[MEAM (force field)] Fe6CoNi3 [P4mm] (remark: without LO-TO splitting): highest zone-center phonon frequency = 268 cm-1